Crystal  Space group  Case  Functional  Result
C15H16AlN3O  P-1  -  r²SCAN+rVV10  electron density of states mass 5.1 m_e; effective density of conduction states at 300 K 2.9e+20 per cm³; distance to the next conduction band 0.01 eV; hole mass 6.0 m_e; hole density of states mass 5.6 m_e; effective density of valence states at 300 K 3.3e+20 per cm³
ordered Mn2Se2.5S0.5  C2/m  -  r2SCAN meta-GGA  shear modulus 25.5 GPa; Young's modulus 65.3 GPa; Poisson ratio 0.28; density 5.13 g/cm³; hydrostatic bulk modulus 47.4 GPa; universal anisotropy index 0.68
C14H26Cu2N4O10  P-1  -  r²SCAN+rVV10  hole mass (along [110]) 1.3 m_e
Sn2RbBrCl4  I4/mcm  -  r²SCAN+rVV10 shifted to the HSE06 gap  refractive index at 589 nm (across c) 2.24; refractive index at 589 nm (along c) 2.04
ThOs2Ge2  I4/mmm  -  r2SCAN meta-GGA  nearest neighbours (Os–Ge) 2.46 Å; nearest neighbours (Th–Os) 3.28 Å
CoIr2 intermetallic  Pnma  recoil-free γ-ray resonance absorption by iridium-193  r2SCAN meta-GGA  mean isomer shift against Ir metal 0.53 mm/s
zirconium vanadium sulfide ZrV4S8  P6_3/mmc  -  HSE06 hybrid DFT  computed least direct gap 1.08 eV
silver selenide AgSe4  P2_1/c  -  r²SCAN+rVV10  field gradient Vzz (Ag) 7.11 ×10²¹ V/m²; field gradient's asymmetry (Ag) 0.32